Calculated properties

[GGA-PBEsol] PbGe2Te3 [P2_1/m]: average Te-site bond length (6 nearest neighbors) = 3.066 angstrom
[r²SCAN] TlInTe [C2/m]: average Te-site bond length (6 nearest neighbors) = 3.226 angstrom